Calculated properties

[TASK on r²SCAN geometries] C-doped AlN (P63mc, 1.39% of Al sites substituted, 6.7×10²⁰ cm⁻³), neutral dopant array, unrelaxed cell (undoped r2SCAN lattice), site symmetry m, SOC off (remark: not checked against measurements; another form is close in energy, and other methods may prefer it): calculated mean energy of the second-lowest minority-spin in-gap impurity band relative to the VBM = 5.47 eV, calculated energy of the bottom of the second-lowest minority-spin in-gap impurity band above the valence-band maximum = 5.38 eV, calculated second-lowest minority-spin in-gap impurity band, top above E_VBM = 5.50 eV, filling of the second-lowest minority-spin impurity band in the gap = 0.0 %, C share of the second-lowest minority-spin impurity band in the gap = 50 %, contribution of the neighbors of C to the second-lowest minority-spin impurity band in the gap = 12 %